First-principles data

## MgO$_{6}$PdY$_{2}$ [P2$_{1}$/c], free holes
HSE06+SOC results
Seebeck coefficient S at T = 300 K and doping concentration 1e+18 cm⁻³: 661 μV/K
Seebeck coefficient S at T = 300 K and doping concentration 1e+19 cm⁻³: 463 μV/K
Seebeck coefficient S at T = 300 K and doping concentration 1e+20 cm⁻³: 274 μV/K
Seebeck coefficient S at T = 300 K and doping concentration 1e+21 cm⁻³: 122 μV/K

## CrO$_{4}$Y [I4$_{1}$22]
r2SCAN+U and HSE06 results
elastic stiffness C11: 229 GPa
elastic stiffness C12: 63.4 GPa
elastic stiffness C13: 90.7 GPa
elastic stiffness C33: 320 GPa
elastic stiffness C44: 50.9 GPa
elastic stiffness C66: 16.5 GPa

## CaHfS$_{3}$ [Pnma]
DFT (r2SCAN) results
remark: without LO-TO splitting
highest optical phonon frequency at Γ: 416 cm^-1

## B$_{2}$CuO$_{16}$S$_{4}$ [P$\bar{1}$]
DFT (r2SCAN) results
remark: without LO-TO splitting
highest optical phonon frequency at Γ: 1380 cm^-1

## O$_{6}$Rh$_{2}$U [P4$_{2}$/mnm]
DFT (r2SCAN) results
peak center of the strongest Raman line: 728 cm^-1
area percentage of the strongest Raman peak: 68
scattering efficiency of the strongest Raman line: 13000 ×10⁻⁹ per cm per sr
summed Raman efficiency ΣS_i (all peaks): 19000 ×10⁻⁹ per cm per sr
average high-frequency dielectric constant ε$_{∞}$: 10.30

## CaTaNbO6 [P-31c], holes
HSE06+SOC results
Seebeck coefficient S at T = 600 K and doping concentration 1e+18 cm⁻³: 830 μV/K
Seebeck coefficient S at T = 600 K and doping concentration 1e+19 cm⁻³: 632 μV/K
Seebeck coefficient S at T = 600 K and doping concentration 1e+20 cm⁻³: 434 μV/K
Seebeck coefficient S at T = 600 K and doping concentration 1e+21 cm⁻³: 238 μV/K

## Bi$_{2}$NiRuZr$_{2}$ [I$\bar{4}$2d]
HSE06+SOC results
undoped conductivity σ divided by scattering time τ at 600 K: 0.0081 ×10¹⁸ per Ω m s
undoped conductivity σ divided by scattering time τ at 900 K: 0.14 ×10¹⁸ per Ω m s

## AgF$_{6}$ScSr [P$\bar{3}$1c]
DFT (r2SCAN) results
strongest IR peak position: 440 cm^-1
infrared intensity I$_{IR}$ of the strongest IR-active phonon: 1154 km/mol
sum of IR intensities: 2643 km/mol
highest longitudinal-optic (LO) polar mode frequency: 550 cm^-1